According to r2SCAN-D4//ωB97X-D3(BJ), GaCl(OH) → GaCl + OH (gas phase) (remark: not checked against measurements) has a bond dissociation energy at 0 K of 2.18 eV.